According to DFT-HSE06, a Si atom (bonded to 1 O at 1.63 Å, 1 F at 1.77 Å and 2 Si at 2.32 Å; bonded to the added F; 1.1 Å into the Si from the interface) at a regular Si-Si bond with added F (charge +1; 0.2 Å into the amorphous SiO2 from the interface) in a stack of SiO$_2$-on-silicon system with (001) substrate orientation (remark: one small model of the interface) has an intrinsic-atomic-orbital (IAO) charge of Si (ground state) of 0.98 e.